DFT results

| Crystal | Space group | Case | Method | Remark | Result |
|---|---|---|---|---|---|
| Al2 La1 Lu1 O6 | No. 164 | - | MACE-MPA-0 (machine-learned potential) | - | C44 120.3 GPa |
| Nb1 Ta1 W2 | No. 10 | (001) biaxial strain, ε = -1.6% | r²SCAN | doubtful | elastic strain energy 7.241 meV/atom |
| Cr1 In2 O4 | No. 227 | - | GGA-PBEsol | not the ground state | computed electronic band gap 0.00 eV |
| Ge1 Ir1 Ni1 Si1 | No. 6 | (001) biaxial strain, ε∥ = -2.25%, ε⊥ = 0 | GGA-PBEsol | - | mean NN distance 2.323 Å; minimum first-shell coordination distance d_min of Ge 2.332 Å; maximum distance from Ge to its first-shell neighbors 2.716 Å |